formula & symmetry & method & K$_0$ [GPa] \\
\hline
Ga$_2$AsSb & P3m1, no. 156 & PBEsol & 58 \\
antiperovskite Sc$_3$BIn & Pm-3m, no. 221 & PBE & 78 \\